Task: estimate the r2SCAN+rVV10 result for tricarbonyl(trimethylenemethane)ruthenium adsorbed on α-cristobalite SiO2(101) with 4.9 OCH3 per nm² (1.63 nm² cell).
Answer: shortest H–Si distance between the molecule and the surface (H in the molecule, Si in the surface) 3.05 angstrom and Q_Bader(adsorbate) 0.00 e